First-principles data

r2SCAN gives a Ga atom (bonded to 4 O; 3.94 Å from the defect) at interstitial H (charge -1; as H on metal; nearest metals Ga at 1.8 Å, In at 2.0 Å, In at 2.7 Å, In at 3.0 Å and Ga at 3.0 Å) in amorphous In-Ga-Zn oxide (In:Ga:Zn = 2:2:1) (remark: such values missed their lab check; a learned potential made the glass; usually not the lowest form at this charge) a ⁷¹Ga C_Q of 12.4 MHz and a η (EFG) of 0.69. HSE06 on r2SCAN geometries gives a Ga atom (bonded to 4 O at 1.82 to 1.90 Å) in amorphous In-Ga-Zn oxide (In:Ga:Zn = 4:2:3) (defect-free, quenched sample 4) (remark: such values missed their lab check; a learned potential made the glass) a ⁷¹Ga C_Q of 17.8 MHz.